Calculated properties

Formula	Space group	System	Theory	Remark	Result
CuAl7	Cm	In substituting for Al (next to 8 Al and 4 Cu), 1 in 42	DFT-LDA	-	D(E) averaged from about 0.4 eV below to about 0.4 eV above E_F 0.346 states/eV per atom
ZrNi3Ge2	P63/mmc, #194	neutral nickel monovacancy (7-fold site), supercell of 36 atoms	DFT (r2SCAN)	-	D(E) averaged from about 0.4 eV below to about 0.4 eV above E_F 0.606 states/eV per atom
Ti5Nb5Si6	Cm, #8	-	hybrid DFT (HSE06)	-	D(E) averaged from about 0.4 eV below to about 0.4 eV above E_F 0.551 states/eV per atom
HfFePtAl	F-43m, #216	neutral hafnium-on-aluminum antisite defect, supercell of 32 atoms	DFT (PBEsol)	-	D(E) averaged from about 0.4 eV below to about 0.4 eV above E_F 0.494 states/eV per atom; spin polarization P close to the Fermi level 36.35 %; net μ_spin per cell 8.921 μB; largest atomic spin magnetic moment 1.235 μB
Au5Cu7	C2/m	-	MS1	-	D(E) averaged from about 0.4 eV below to about 0.4 eV above E_F 0.290 states/eV per atom
MgRhSb	F-43m, #216	-	DFT (r2SCAN)	-	D(E) averaged from about 0.4 eV below to about 0.4 eV above E_F 0.567 states/eV per atom
Ta2MoSi2C5	P3m1, #156	niobium incorporated on the tantalum sublattice (site 1 of 2), 25% Nb doping	HSE12	-	D(E) averaged from about 0.4 eV below to about 0.4 eV above E_F 0.289 states/eV per atom
Ta5WTiC7	R3m, #160	niobium incorporated on the tantalum sublattice (site 5 of 5), 5% Nb doping	DFT (r2SCAN)	doubtful: the cells may differ in a second way, such as a distortion that only some of them made, so their differences needn't come from the stated change	D(E) averaged from about 0.4 eV below to about 0.4 eV above E_F 0.308 states/eV per atom